Calculated properties

DFT (LDA) gives BaAg2SiTe3Se (space group Cm) (remark: doubtful: it includes the strain energy of another functional's geometry) a heat of formation of -0.53 eV atom⁻¹.

TM predicts that BaAlGa2Si (space group I4mm) has a heat of formation of -0.37 eV atom⁻¹.

DFT-PBEsol predicts that ZnInGe (space group P4/nmm) has a heat of formation of 0.13 eV atom⁻¹.

MS-B86bl predicts that Cd2Si2As3N (space group C2) (remark: doubtful: it includes the strain energy of another functional's geometry) has a heat of formation of -0.10 eV atom⁻¹.

DFT (LDA) predicts that Sn2Pb3S3Se2 (space group R-3m) (remark: doubtful: it includes the strain energy of another functional's geometry) has a heat of formation of -0.54 eV atom⁻¹.

DFT (r2SCAN) gives Mg3PdGa2Al3 (space group P-62m) a heat of formation of -0.33 eV atom⁻¹.

DFT-PBEsol gives Ca2HgSSe2 (space group Cmc2_1) a heat of formation of -1.31 eV atom⁻¹.

DFT-PBEsol predicts that TaNb2W3 (space group P4/mmm) has a heat of formation of -0.07 eV atom⁻¹.

optB86b-vdW predicts that ZnSiSe3 (space group R-3) (remark: doubtful: it includes the strain energy of another functional's geometry) has a heat of formation of -0.36 eV atom⁻¹.

optB88-vdW gives In3GaAl2P2As4 (space group P1) (remark: doubtful: it includes the strain energy of another functional's geometry) a heat of formation of -0.36 eV atom⁻¹.

RPA@r2SCAN predicts that TaSiGe (space group P3212) has a heat of formation of -0.32 eV atom⁻¹.

DFT-PBEsol gives La2RuCu3 (space group R-3m) a heat of formation of -0.16 eV atom⁻¹.

DFT (LDA) predicts that ordered Cs0.75Rb0.25Br (space group Cmmm) (remark: doubtful: it includes the strain energy of another functional's geometry) has a heat of formation of -2.00 eV atom⁻¹.

r2SCAN+D3(BJ) gives RaGa2Br6 (space group R3) a heat of formation of -1.57 eV atom⁻¹.

DFT (r2SCAN) gives Ti2NiGa (space group P4/mmm) a heat of formation of -0.42 eV atom⁻¹.

DFT-PBEsol predicts that LiGaS2 (space group P-4m2) has a heat of formation of -1.03 eV atom⁻¹.

r2SCAN-L predicts that LuNbAl4 (space group F-43m) has a heat of formation of -0.45 eV atom⁻¹.

vdW-DF3-opt1 predicts that InGa3PSb3 (space group Pmm2) has a heat of formation of -0.11 eV atom⁻¹.

BLYP predicts that Y3AlN (space group Pm-3m) has a heat of formation of -1.09 eV atom⁻¹.

WC predicts that Mg3Zn3S4Te2 (space group P3m1) (remark: doubtful: it includes the strain energy of another functional's geometry) has a heat of formation of -0.83 eV atom⁻¹.

PET-OMat-S (machine-learned potential) predicts that TaNbSi2C4 (space group P3m1) has a heat of formation of 0.10 eV atom⁻¹.

DFT (LDA) gives PbSi2Ge2 (space group Cm) (remark: doubtful: it includes the strain energy of another functional's geometry) a heat of formation of 0.19 eV atom⁻¹.

AM05 gives CuNiSb2 (space group P-3m1) a heat of formation of -0.18 eV atom⁻¹.

hybrid DFT (HSE06) gives Mg3PtAl3Si2 (space group P-62m) (remark: doubtful: it includes the strain energy of another functional's geometry) a heat of formation of -0.46 eV atom⁻¹.